According to r²SCAN, the HfPdGa (10-11) surface (P-62m) has a γ_surf of 1.81 J m⁻².

At the r²SCAN+rVV10 level, the (001) surface of inverse spinel Zn2SnO4 (Imma) shows a γ_surf of 1.60 J m⁻².

According to r²SCAN, the filled beta-Mn-type Mo₃Ni₂N (321) surface (spin polarisation off) has a γ_surf of 2.93 J m⁻².

At the r²SCAN level, the Fe₃Co₂ (107) surface (I4/mmm) shows a γ_surf of 2.76 J m⁻².

At the r²SCAN level, the LuCuO₃ (110) surface (Pnma) shows a γ_surf of 1.55 J m⁻².

At the r²SCAN+rVV10 level, the AuSi (311) surface (Pnma) shows a γ_surf of 0.99 J m⁻².

According to r²SCAN, the RuCuBe₂ (221) surface (P4/mmm) has a γ_surf of 2.69 J m⁻².

At the r²SCAN level, the Ge₂BSb (112) surface (I-42d) shows a γ_surf of 0.91 J m⁻².

According to r²SCAN, the AgAsO₂ (20-1) surface (C2) has a γ_surf of 0.47 J m⁻².

According to r²SCAN+rVV10, the Ag₂CuSbSe₄ (101) surface (I-42m) has a γ_surf of 0.38 J m⁻².

At the r²SCAN level, the La₃Ni (010) surface (Pnma) shows a γ_surf of 0.79 J m⁻².

At the r²SCAN+rVV10 level, the (310) surface of NaTl3Se4 (P4/mcc) shows a γ_surf of 0.40 J m⁻².